Ti3Ru4Ni2Al3 (P-3m1) (P-3m1 order with 67% unlike pairs) was studied in OFR2, where its DOS near E_F (about ±0.4 eV) equals 0.488 states/eV per atom.